Calculated properties

Cd₂STe (space group #115), ε_[100] = +1.2%, uniaxial; DFT (LDA); strain energy 0.555 meV/atom; uniaxial stress (+ tensile, − compressive) 0.578 GPa
rubidium lead thallium bromide (RbPbTlBr₆) (space group #149), biaxial ε_∥ = -0.75%, (112̄0) plane; PBEsol+D3 (remark: doubtful: it relaxed to a cell whose proportions differ from the given one's by over 8%); strain energy 0.024 meV/atom; avg. in-plane stress (+ = tension) -0.005 GPa